reaction Ru(EtCp)2* → Ru(EtCp)* + (EtCp)* on Ru(0001) precovered with 1.3 (EtCp) per nm², supercell area of 1.59 nm² by rev-vdW-DF2 (remark: this method missed its lab check on clean surfaces' barriers; the clean surface's value is doubtful; DFT didn't follow the whole path) => E<sub>TS</sub>(covered) − E<sub>TS</sub>(clean), both relative to the gas phase 0.13 eV
dissociation of adsorbed MoOCl<sub>4</sub> into adsorbed MoOCl<sub>3</sub> and Cl on Cl-precovered Mo(110) (5.3 Cl atoms per nm²), supercell area of 1.12 nm² by rev-vdW-DF2 (remark: this method missed its lab check on clean surfaces' barriers; the layer rearranges into a higher form than its reference, and a lower one may exist; the clean surface's value is doubtful) => E<sub>TS</sub>(covered) − E<sub>TS</sub>(clean), both relative to the gas phase 1.84 eV
dissociation of adsorbed O<sub>2</sub> into 2 O adatoms on Rh(111) at a Cp coverage of 1.3 nm⁻², supercell area of 1.57 nm² by r2SCAN+rVV10//rev-vdW-DF2 (remark: the same calculation in rev-vdW-DF2 missed its lab check on clean surfaces' barriers; the slab's lower magnetic state isn't used; the clean surface's value is doubtful; the clean surface's cell may differ in width) => E<sub>TS</sub>(covered) − E<sub>TS</sub>(clean), both relative to the gas phase -0.16 eV